Simulation summary

Within DFT-PBE, a (100)-oriented AlGa$_{2}$As$_{3}$ surface (I$\bar{4}$m2, #119) (10.2 Å film) is found to have an avg. NN distance r$_{NN}$ of 2.476 angstrom, a distance between the top and bottom atomic planes of the slab of 8.632 angstrom and a shortest nearest-neighbor distance of 2.447 angstrom.

Within DFT-PBE, a (10$\bar{1}$1)-oriented Sn$_{4}$As$_{3}$ surface (R$\bar{3}$m, #166) (10.7 Å film) is found to have an avg. NN distance r$_{NN}$ of 2.766 angstrom, a distance between the top and bottom atomic planes of the slab of 10.03 angstrom and a shortest nearest-neighbor distance of 2.720 angstrom.

A (101) film of Th2Al (about 11 Å thick, with Sc for the outermost Th) was studied in DFT-PBEsol, where its avg. NN distance r$_{NN}$ equals 2.991 angstrom, its vertical distance between the top and bottom atoms equals 9.160 angstrom and its shortest interatomic distance between a substituted site and the remainder of the film equals 2.818 angstrom.

Within DFT-r2SCAN, a (11$\bar{2}$0)-oriented NiCoGeSi$_{3}$ surface (R3m, #160) (3.8 Å film) is found to have an avg. NN distance r$_{NN}$ of 2.290 angstrom, a distance between the top and bottom atomic planes of the slab of 2.111 angstrom and a shortest nearest-neighbor distance of 2.255 angstrom.

Within DFT-PBEsol, a (100)-oriented PdNiLi$_{4}$As$_{4}$ surface (C2/m, #12) (12.6 Å film) is found to have an avg. NN distance r$_{NN}$ of 2.513 angstrom, a distance between the top and bottom atomic planes of the slab of 10.80 angstrom and a shortest nearest-neighbor distance of 2.371 angstrom.

Within DFT-PBEsol, a (010)-oriented Pt$_{2}$GeCO$_{2}$ surface (Pc, #7) (10.8 Å film) is found to have an avg. NN distance r$_{NN}$ of 1.657 angstrom, a distance between the top and bottom atomic planes of the slab of 13.22 angstrom and a shortest nearest-neighbor distance of 1.193 angstrom.

Within DFT-PBE, a (010)-oriented ordered Mo$_{0.75}$W$_{0.25}$Si$_{2}$ surface (Immm, #71) (11.8 Å film) is found to have an avg. NN distance r$_{NN}$ of 2.563 angstrom, a distance between the top and bottom atomic planes of the slab of 10.29 angstrom and a shortest nearest-neighbor distance of 2.515 angstrom.

Within DFT-r2SCAN, a (010)-oriented ordered GaAs$_{0.25}$Sb$_{0.75}$ surface (Cm, #8) (4.3 Å film) is found to have an avg. NN distance r$_{NN}$ of 2.511 angstrom, a distance between the top and bottom atomic planes of the slab of 2.917 angstrom and a shortest nearest-neighbor distance of 2.399 angstrom.

a (100)-oriented orthorhombic platinum silicide surface (11.2 Å film) was studied in DFT-PBEsol, where its avg. NN distance r$_{NN}$ equals 2.396 angstrom, its distance between the top and bottom atomic planes of the slab equals 10.15 angstrom and its shortest nearest-neighbor distance equals 2.345 angstrom.

Within DFT-PBEsol, a sheet of HgGeBr3Cl3 is found to have an avg. NN distance r$_{NN}$ of 2.412 angstrom, a vertical distance between the top and bottom atoms of 2.923 angstrom, a lattice parameter a of 6.378 angstrom, a b-axis length of 6.798 angstrom, a ⟨d$_{NN}$⟩ for Cl of 2.271 angstrom and a ⟨d$_{NN}$⟩ for Br of 2.542 angstrom.

A 2D sheet of boron nitride (Fmm2, #42) (1 layer) was studied in rev-vdW-DF2, where its avg. NN distance r$_{NN}$ equals 1.449 angstrom, its vertical distance between the top and bottom atoms equals 0.000 angstrom and its lattice parameter a equals 2.509 angstrom.

The (10-10) surface of Li3Al2GaO6 (P31m) (4.6 Å film) was studied in DFT-PBE, where its avg. NN distance r$_{NN}$ equals 1.773 angstrom, its distance between the top and bottom atomic planes of the slab equals 3.410 angstrom and its shortest nearest-neighbor distance equals 1.672 angstrom.

Within DFT-PBEsol, a (11$\bar{2}$0)-cut slab of ordered Hf$_{0.5}$Zr$_{0.5}$ (about 8 Å thick, with Mg for the outermost Hf) is found to have an avg. NN distance r$_{NN}$ of 3.029 angstrom, a vertical distance between the top and bottom atoms of 6.407 angstrom and a shortest interatomic distance between a substituted site and the remainder of the film of 3.114 angstrom.

The (110) surface of Ta2MoCo (Fm-3m) (4.5 Å film) was studied in DFT-PBE, where its avg. NN distance r$_{NN}$ equals 2.525 angstrom, its distance between the top and bottom atomic planes of the slab equals 2.188 angstrom and its shortest nearest-neighbor distance equals 2.501 angstrom.

Within DFT-PBEsol, a (100)-oriented IrPtSi$_{2}$ surface (Pmn2$_{1}$, #31) (3.5 Å film) is found to have an avg. NN distance r$_{NN}$ of 2.364 angstrom, a distance between the top and bottom atomic planes of the slab of 2.439 angstrom and a shortest nearest-neighbor distance of 2.364 angstrom.

The (10-10) surface of TiCrSb2 (P-3m1) (10.5 Å film) was studied in DFT-PBEsol, where its avg. NN distance r$_{NN}$ equals 2.702 angstrom, its distance between the top and bottom atomic planes of the slab equals 9.359 angstrom and its shortest nearest-neighbor distance equals 2.679 angstrom.

Within DFT-PBEsol, a (100)-oriented Sn$_{8}$AuPt surface (C222, #21) (9.7 Å film) is found to have an avg. NN distance r$_{NN}$ of 2.724 angstrom, a distance between the top and bottom atomic planes of the slab of 8.819 angstrom and a shortest nearest-neighbor distance of 2.657 angstrom.

Within DFT-PBEsol, a (010)-oriented stannic oxide surface (Pbca, #61) (4.8 Å film) is found to have an avg. NN distance r$_{NN}$ of 1.978 angstrom, a distance between the top and bottom atomic planes of the slab of 4.216 angstrom and a shortest nearest-neighbor distance of 1.965 angstrom.

A 2D sheet of PtHfS$_{2}$Te$_{2}$ (Pm, #6) (1 layer) was studied in rev-vdW-DF2, where its avg. NN distance r$_{NN}$ equals 2.539 angstrom, its vertical distance between the top and bottom atoms equals 3.463 angstrom, its lattice parameter a equals 3.723 angstrom and its b-axis length equals 6.214 angstrom.

A 2D sheet of VTiS$_{4}$ (P2/m, #10) (2 layers) was studied in PBE+D3(BJ), where its avg. NN distance r$_{NN}$ equals 2.360 angstrom, its vertical distance between the top and bottom atoms equals 8.541 angstrom and its average spacing between neighboring layers equals 5.594 angstrom.

Within DFT-PBEsol, a (100)-oriented ordered In$_{0.6}$Ga$_{0.4}$As$_{0.8}$Sb$_{0.2}$ surface (Imm2, #44) (8.5 Å film) is found to have an avg. NN distance r$_{NN}$ of 2.542 angstrom, a distance between the top and bottom atomic planes of the slab of 7.587 angstrom and a shortest nearest-neighbor distance of 2.434 angstrom.

Within DFT-PBE, the (010) surface of LiSbSe2 (Cm) (5.7 Å film) is found to have an avg. NN distance r$_{NN}$ of 2.576 angstrom, a distance between the top and bottom atomic planes of the slab of 3.111 angstrom and a shortest nearest-neighbor distance of 2.538 angstrom.

a (10$\bar{1}$0)-oriented L11 CuPt surface (3.9 Å film) was studied in DFT-PBEsol, where its avg. NN distance r$_{NN}$ equals 2.531 angstrom, its distance between the top and bottom atomic planes of the slab equals 2.348 angstrom and its shortest nearest-neighbor distance equals 2.502 angstrom.

Within DFT-PBEsol, the (110) surface of PbBi (P4/mmm) (9.8 Å film) is found to have an avg. NN distance r$_{NN}$ of 3.328 angstrom, a distance between the top and bottom atomic planes of the slab of 7.158 angstrom and a shortest nearest-neighbor distance of 3.291 angstrom.